{"compound": "NbSi2 (niobium disilicide)", "space_group": "P6_222", "system": "Nb-rich by 0.2 at.%", "method": "PBEsol + transition-state theory with r2SCAN vibrations", "remark": "the same calculation in r2SCAN missed its lab check on diffusion in compounds; a lower path may exist", "Arrhenius activation energy at 300 °C of the net-transport (not tracer) diffusivity of Nb (along c) [eV]": 1.61, "log10 of the net-transport (not tracer) diffusivity of Nb in cm²/s at 100 °C (along c)": -27.5, "log10 of the net-transport (not tracer) diffusivity of Nb in cm²/s at 300 °C (along c)": -19.8, "log10 of the net-transport (not tracer) diffusivity of Nb in cm²/s at 400 °C (along c)": -17.8}
{"compound": "Al3Nb (niobium trialuminide)", "space_group": "I4/mmm", "system": "tetragonal D0_22, Al excess of 0.2 at.%", "method": "PBEsol + transition-state theory with r2SCAN vibrations", "remark": "the same calculation in r2SCAN missed its lab check on diffusion in compounds; leaves out a mechanism that could be faster; a lower path may exist", "Arrhenius activation energy at 300 °C of the net-transport (not tracer) diffusivity of Nb (along c) [eV]": 5.73, "log10 of the net-transport (not tracer) diffusivity of Nb in cm²/s at 100 °C (along c)": -77.3, "log10 of the net-transport (not tracer) diffusivity of Nb in cm²/s at 300 °C (along c)": -50.3, "log10 of the net-transport (not tracer) diffusivity of Nb in cm²/s at 400 °C (along c)": -42.8}